## Sc2IrRhPt2Zn2 in P-4m2
PET-OMat-S (machine-learned potential) results
energy of mixing from ScRhPtZn and ScIrPtZn in the F-43m structure: 0.007 meV/atom